Computed values

compound; symmetry; method; remark; result; experiment
Mg2TiO4; #62; DFT (r2SCAN); -; formation energy -3.10 eV atom⁻¹; Mg2TiO4 (Fd-3m): formation enthalpy = -2164 kJ/mol (298 K)
VReSi4; F222; DFT (r2SCAN); -; magnetic moment 0.00 μB/atom; -
SrLa4Ti4O15; #165; DFT-PBEsol; -; cell volume per atom 12.0 Å^3/atom; -
Li2Cd3SnSb4; P4/mmm; DFT (r2SCAN); -; "hyperbolic bandwidth 0.00 eV; chroma √(a*² + b*²) 2; CIE 1976 lightness (L*) 95; colour coordinate a* 0.00; b* (yellowness/blueness) 1; lowest plasma energy ħω_p over all polarisations 6.25 eV"; -
KBeAs; #12; hybrid DFT (HSE06); -; "ion-clamped dielectric constant 5.33; lowest optical phonon frequency at Γ 57 cm-1; highest optical phonon frequency for q → 0 including the nonanalytic term 656 cm-1"; -
As2O5; P212121; r2SCAN+rVV10 with independent particles and HSE06's gap, where absorption reaches 1 per μm; 0.77 eV above the gap; E(α = 1 μm⁻¹) 4.71 eV; -
LaMg3NiIn; Cmcm; DFT (r2SCAN); -; "Fermi velocity (RMS average) 4.23 10⁵ m/s; maximum-to-minimum plasma frequency ratio 1.63"; -
rhombohedral Bi2Se3; #166; hybrid DFT (HSE06); -; computed Eg 0.82 eV; band gap = 0.27 eV (tetradymite, 298 K)